Computed values

a-InGaZnO₄ (low density, 5.24 g/cc), Zn atom (bonded to 4 O; 3.11 Å from the defect) at an O vacancy holding two H (charge +2; as one H on metal and a hydroxyl; the missing O was bonded to 1 In, 1 Ga and 1 Zn; nearest metals Ga at 1.6 Å, Zn at 2.0 Å, Zn at 3.0 Å, In at 3.0 Å and In at 3.6 Å) by r²SCAN (remark: such values missed their lab check; a learned potential made the glass) → ⁶⁷Zn quadrupole coupling constant (C_Q) 31.6 MHz, electric-field-gradient (EFG) asymmetry η 0.69